Computed values

| crystal | case | functional | remark | atoms-in-molecules (AIM) charge on O in the ground state [e] | atoms-in-molecules (AIM) charge on O with the core vacancy present and its charge counted [e] |
|---|---|---|---|---|---|
| α-cristobalite SiO2(101) slab with single (Q3) silanols at a coverage of 4.9 nm⁻² | surface O atom (bonded to Si, and to Hf of the adsorbate; 0.4 Å below the adsorbate-free surface's top heavy atom) beside the adsorbed product of the step O-Hf(NEtMe)3* + O3 → O-Hf(NEtMe)2(NMeCHMe-OOOH)* (earlier: Hf(NEtMe)4 binds at O-H and loses NEtMe as HNEtMe), adsorption density 0.61 nm⁻² | r²SCAN on r²SCAN+rVV10 geometries | the product may have lower forms | -1.49 | -0.85 |